Compound & Space group & Theory & Remark & Energy of mixing from Cs4SnGeCl12 and Cs4SnGeI12 in the R-3m structure [meV/atom] \\
\hline
Cs4SnGeI7Cl5 & P1 & DFT-LDA & doubtful: it includes the strain energy of another functional's geometry & 27.72 \\